Simulation summary

rev-vdW-DF2 run on the reaction CCCCHO* + O* → CCCCO* + OH* on Ru(10-11) finished: C-H separation at the saddle point for the dissociating bond = 1.53 Å, d(H–O) at the transition state for the incipient bond = 1.14 Å, imaginary frequency of the transition state (magnitude, rigid slab) = 1169 1/cm, q_ads(TS), net Bader charge = -1.58 e, ZPE correction to the forward barrier = -0.19 eV